Within rVV10, TiGeS₂Se₂ (P3̄m1) is found to have an atomic volume of 22 Å³ per atom.